formula & symmetry & case & theory & calculated band-gap energy [eV] \\
\hline
SrCaTe2 & R3m & - & MS0 & 2.29 \\
Cd4ZnHgSe6 & P1 & - & hybrid DFT (HSE06) & 1.27 \\
Ta5V & P4/mmm & -3% uniaxial strain parallel to [110] & hybrid DFT (HSE06) & 0.00 \\
CaPbCl4 & P4/mmm & - & hybrid DFT (HSE06) & 4.33 \\
Ge2As2Te5 & P-3m1 & - & CAM-B3LYP & 2.42 \\
RbAu2PSe4 & I222 & at 1.5 gigapascals & GW (G0W0@r2SCAN) & 2.05 \\
SnHf2SiO8 & C2/m & - & B3LYP & 3.90 \\
Nb2Ni & I4/mcm & - & hybrid DFT (HSE06) & 0.00 \\
Zn2Hg2SeS3 & P1 & - & hybrid DFT (HSE06) & 1.58 \\
K5AuBr4 & C2/m & on the lattice of K5AuCl4 & DFT (r2SCAN) & 3.81 \\
Cu2CdSiSeTe3 & Cm & -3% [100] uniaxial strain, lateral dimensions fixed & evGW0@r2SCAN & 1.06 \\
Sn2Ge5Si & P3m1 & - & DFT (r2SCAN) & 0.00 \\
AlInS2Se & Cc & - & DFT (r2SCAN) & 2.30 \\
LaCu & R-3m & in the unit cell of SrCu & hybrid DFT (HSE06) & 0.00 \\
Sr2Si3GeO10 & P-1 & - & DFT (PBEsol) & 3.82 \\
ScSeH & P-6m2 & - & hybrid DFT (HSE06) & 1.50 \\